Calculated properties

GdRu2 (space group P63/mmc)
functional: optB86b-vdW
net magnetic moment μ: 2.28 μB per atom
experimental value: saturation moment per atom = 2.1 μB (MgZn2 type, 0 K)